According to r²SCAN, Cs2ZrI6 (Fm-3m) has a high-frequency dielectric constant ε$_{∞}$ (r2SCAN) of 4.22.